DFT results

AlN (P63mc) (wurtzite structure, under a constant hydrostatic pressure of 4 GPa, in tension along [0001], other stresses relaxed, stress and strain counted from the hydrostatic state) was studied in GGA-PBEsol (remark: not checked against measurements), where its ideal tensile strength (first maximum of the true stress) equals 46.2 GPa and its engineering tensile strain at peak stress equals 17.5 %.

Within HSE06 on r²SCAN geometries, an ordered alloy with Se on 1 of 16 Si sites in Si (Fd-3m) (neutral Si15Se cell of symmetry F-43m, in tension along [111], other stresses relaxed) (remark: not checked against measurements; a rough estimate, from a coarse k-mesh; the structure may change to another form before the highest stress; earlier instabilities weren't tested) is found to have a theoretical tensile strength (estimated at the strain of the r2SCAN stress peak) of 17.7 GPa.

Within GGA-PBEsol, the Σ5 (310)[001] symmetric tilt grain boundary in bcc Mo (pulled perpendicular to the grain boundary at fixed cross-section and 0 K, 52-site bicrystal cell, 5.2 Å across at minimum, grains 13 Å thick, energy cutoff of 450 eV) (remark: not checked against measurements; usually a few % past an instability) is found to have an ideal strength in tension, taken as the highest normal stress of 31.3 GPa.

Within r²SCAN, Cu (Fm-3m) (under a constant hydrostatic tension of 2 GPa, in tension along [100], other stresses relaxed, stress and strain counted from the hydrostatic state) (remark: not checked against measurements; in r2SCAN an instability sets in before the peak) is found to have an ideal tensile strength (first maximum of the true stress) of 25.8 GPa and an engineering tensile strain at peak stress of 37.5 %.

C (No. 227) (tensile loading in the [100] direction, uniaxial stress state) was studied in r²SCAN (remark: this method missed its lab check), where its ideal tensile strength (first maximum of the true stress) equals 214.0 GPa and its ratio of theoretical strength to Young's modulus (σth/E) equals 0.196.